DFT results

O-covered Ir(111) (0.25 ML, fcc sites, 2×2), surface Ir atom (bonded to 9 Ir, and to Cl of the adsorbate; 1.2 Å below the adsorbate-free surface's top heavy atom) beside intact adsorbed SiMe3Cl, adsorbate coverage of 0.98 per nm² by RPBE ΔSCF on r2SCAN+rVV10 geometries (remark: its lab check passed, but had no case like this; at best metastable, as a reacted form is lower) => binding energy E_b of the iridium 4f7/2 level with respect to the Fermi energy after calibration to one experimental line 60.34 eV, Ir 4f7/2 relative binding energy (substrate line set to zero) -0.47 eV